Computed values

r2SCAN+rVV10 run on one Al atom on free-standing monolayer 1H-MoS2 with O in place of one S of the upper face, where it lands from above (remark: the spin state depends on the k-mesh) finished: local magnetic moment on the Al atom from Hirshfeld partitioning = 0.00 μ_B, total spin moment of the cell = 1 μ_B